Computed values

crystal & space group & functional & result \\
\hline
Sr4Bi2O & I4/mmm & r²SCAN+rVV10 & stiffness matrix element C11 90.7 GPa; stiffness matrix element C12 21.5 GPa; stiffness matrix element C13 22.7 GPa; stiffness matrix element C33 76.2 GPa; stiffness matrix element C44 25.0 GPa; stiffness matrix element C66 36.0 GPa \\
Sr3TiO5 & I4/mcm & DFT-r2SCAN & number of electrons in occupied 3d states per Ti atom 2.2; occupied Ti 3d band center relative to the valence band maximum -3.69 eV; number of electrons in occupied 2p states per O atom 5.2; occupied O 2p band center relative to the valence band maximum -2.57 eV \\
C6H4BO2Cl & C2/c & r²SCAN+rVV10 & average Bader volume per C atom 10.0 Å³; average Bader volume per H atom 6.4 Å³; average Bader volume per B atom 2.1 Å³; average Bader volume per O atom 16.1 Å³; average Bader volume per Cl atom 32.7 Å³ \\
K3Ce3PuO8 & R-3m & r²SCAN+U & energy above hull (E_hull) 36 meV per atom; crystallographic density D_x 5.31 g/cc \\
Mg2Pt & I4/mcm & DFT-r2SCAN & interband ε_2 at 3 eV 9.0; interband ε_2 at 5 eV 4.7 \\
Y10PtAl3 & P6_3/mmc & DFT-r2SCAN & density of states at the Fermi energy including spin-orbit interaction 0.78 per eV per atom; atomization energy per atom with SOC 4.49 eV/atom \\
TiWGe & Pnma & DFT-r2SCAN & reflectivity at 450 nm 49 %; reflectivity at 550 nm 53 %; reflectivity at 633 nm 54 %; reflectivity at 650 nm 53 % \\
K2NiCl3F & Immm & r²SCAN+U shifted to the HSE06 gap & long-wavelength refractive index 1.66; clamped-ion dielectric permittivity ε(∞) 2.74; real refractive index (589 nm) 1.68; optical anisotropy Δn in the long-wavelength limit 0.085; Δn(589 nm) 0.097; Abbe no. 39 \\